| Compound | Case | Theory | Remark | Reaction energy of the ligand's uptake [eV] |
|---|---|---|---|---|
| bare amorphous Al2O3 | reaction AlCl3(PMe3)* + PMe3(g) → AlCl3(PMe3)2* at a top Al atom (originally bonded to 3 O), 1.11 nm² cell | ωB97M-V//r2SCAN+rVV10 | not checked against measurements; a state may be metastable; crowded by its periodic images; one patch of a glass that a learned potential made | -0.30 |
| ZnF2(110) | reaction Zn(CH3COO)* + F* + CH3COOH(g) → Zn(CH3COO)2* + HF(g) at a top Zn atom (originally bonded to 5 F), 1.65 nm² surface cell | r2SCAN+rVV10 | not checked against measurements; a state may be metastable | -0.32 |
| InF3(01-12) | reaction In* + PEt3(g) → In(PEt3)* at a top In atom (originally bonded to 6 F), 1.17 nm² surface cell | HSE06-D3(BJ)//r2SCAN+rVV10 | not checked against measurements | -1.72 |
| bare bixbyite Sc2O3(111) | reaction Sc(CH3COO)2* + CH3COOH(g) → Sc(CH3COO)3* + H* (on O) at a top Sc atom (originally bonded to 5 O), 1.67 nm² cell | rev-vdW-DF2//r2SCAN+rVV10 | not checked against measurements; a state may be metastable | -1.65 |
| α-AlF3(01-12) at its sixfold-coordinated site | reaction Al* + TMEDA(g) → Al(TMEDA)* (TMEDA = tetramethylethylenediamine) at a top Al atom (originally bonded to 6 F), 1.92 nm² surface cell | RPBE//r2SCAN+rVV10 | not checked against measurements | -0.26 |
| F-terminated m-ZrO2(-111) (18.0 F nm⁻²) | reaction ZrBr* + F* + SiBr4(g) → ZrBr2* + SiFBr3(g) at a top Zr atom (originally bonded to 6 F; already out on the surface, 6.4 Å from its lattice site), rebuilt surface geometry, in-plane cell area 1.33 nm² | rev-vdW-DF2//r2SCAN+rVV10 | not checked against measurements; the surface has many rebuilt forms, and lower ones may exist; the surface is metastable, as it has a lower form | -0.21 |
| SnF4(001) | reaction Sn(OH)3* + F* + H2O(g) → Sn(OH)4* + HF(g) at a top Sn atom (originally bonded to 6 F), 1.65 nm² surface cell | rev-vdW-DF2//r2SCAN+rVV10 | not checked against measurements; a state is an ion pair, not a neutral adsorbed molecule | -0.12 |
| CdF2(111) | reaction Cd* + F* + SiI4(g) → CdI* + SiFI3(g) at a top Cd atom (originally bonded to 7 F), 1.50 nm² cell | RPBE//r2SCAN+rVV10 | not checked against measurements | -1.33 |
| CuCl(110) | reaction Cu* + CO(g) → Cu(CO)* at a top Cu atom (originally bonded to 3 Cl), 1.60 nm² surface cell | r2SCAN+rVV10 | not checked against measurements; the whole slab distorted, so it may not be the real surface | -1.10 |
| bare bixbyite In2O3(111) | reaction InCl3* + PMe3(g) → InCl3(PMe3)* at a top In atom (originally bonded to 5 O), 1.78 nm² cell | r2SCAN+rVV10 | not checked against measurements; a state may be metastable; the last uptake includes an O atom's return to its site | -1.12 |
| GaN(0001) at θ(Cl) = 0.75 ML with respect to top-layer Ga | reaction Ga* + Cl* + NH3(g) → Ga(NH2)* + HCl(g) at a top Ga atom (originally bonded to 3 N and 2 Cl), 1.05 nm² surface cell | ωB97M-V//r2SCAN+rVV10 | not checked against measurements; the polar slab has an unscreened field | 0.15 |
| fluorinated MgO(111), with 13.1 F per nm² | reaction MgCl* + F* + HCl(g) → MgCl2* + HF(g) at a top Mg atom (originally bonded to 3 O and 3 F), 1.22 nm² cell | r2SCAN+rVV10 | not checked against measurements; a state may be metastable | 0.87 |
| LaCl3(10-10) | reaction La* + Cl* + H2O(g) → La(OH)* + HCl(g) at a top La atom (originally bonded to 8 Cl), 1.96 nm² surface cell | r2SCAN+rVV10 | not checked against measurements | 0.35 |
| HfF4(100) with one added HfF4 unit | reaction HfI3* + F* + HI(g) → HfI4* + HF(g) at the added Hf atom (originally bonded to 6 F), 1.52 nm² cell | ωB97M-V//r2SCAN+rVV10 | not checked against measurements | 0.84 |
| rutile-structured SnO2(110) after surface fluorination to 9.3 F/nm² | reaction Sn(tfac)2* + F* + Htfac(g) → Sn(tfac)3* + HF(g) (tfac = trifluoroacetylacetonate) at a top Sn atom (originally bonded to 5 O and 1 F), 1.29 nm² surface cell | HSE06-D3(BJ)//r2SCAN+rVV10 | not checked against measurements; a state may be metastable; crowded by its periodic images; sensitive to the slab's thickness | -0.09 |
| NiCl2(10-14) | reaction Ni* + Cl* + Hacnac(g) → Ni(acnac)* + HCl(g) (acnac = 4-iminopent-2-en-2-olate) at a top Ni atom (originally bonded to 5 Cl), 1.44 nm² surface cell | HSE06-D3(BJ)//r2SCAN+rVV10 | not checked against measurements | 0.23 |
| Ni(111) slab with an adatom | reaction Ni(HCOO)* + HCOOH(g) → Ni(HCOO)2* + 0.5 H2(g) at the added Ni atom (originally bonded to 3 Ni), 1.30 nm² surface cell | rev-vdW-DF2//r2SCAN+rVV10 | not checked against measurements; a state may be metastable | -0.73 |
| MnCl2(10-14) | reaction Mn* + Cl* + HNMe2(g) → Mn(NMe2)* + HCl(g) at a top Mn atom (originally bonded to 5 Cl), 1.58 nm² surface cell | r2SCAN+rVV10 | not checked against measurements | 1.00 |
| MgCl2(10-14) | reaction Mg(CH3COO)* + Cl* + CH3COOH(g) → Mg(CH3COO)2* + HCl(g) at a top Mg atom (originally bonded to 5 Cl), 1.56 nm² surface cell | r2SCAN+rVV10 | not checked against measurements | -0.18 |
| BaF2(111) | reaction BaH* + F* + SiH4(g) → BaH2* + SiH3F(g) at a top Ba atom (originally bonded to 7 F), 1.48 nm² cell | HSE06-D3(BJ)//r2SCAN+rVV10 | not checked against measurements | 1.30 |
| β-Si3N4(0001) with F and NH coverages of 6.0 and 6.0 nm⁻², respectively | reaction Si* + F* + Htfac(g) → Si(tfac)* + HF(g) (tfac = trifluoroacetylacetonate) at a top Si atom (originally bonded to 3 N and 1 F), 1.50 nm² surface cell | rev-vdW-DF2//r2SCAN+rVV10 | not checked against measurements | 0.60 |
| GaF3(01-12) with a single GaF3 unit added | reaction Ga* + NH3(g) → Ga(NH3)* at the added Ga atom (originally bonded to 6 F), 2.01 nm² surface cell | ωB97M-V//r2SCAN+rVV10 | not checked against measurements | -1.74 |
| CuI(110) | reaction Cu* + I* + CH4(g) → Cu(CH3)* + HI(g) at a top Cu atom (originally bonded to 3 I), 1.52 nm² surface cell | HSE06-D3(BJ)//r2SCAN+rVV10 | not checked against measurements; includes a rearrangement of the surface | 3.88 |
| SrF2(111) | reaction Sr(NMe2)* + F* + HNMe2(g) → Sr(NMe2)2* + HF(g) at a top Sr atom (originally bonded to 7 F), 1.29 nm² surface cell | rev-vdW-DF2//r2SCAN+rVV10 | not checked against measurements | 2.18 |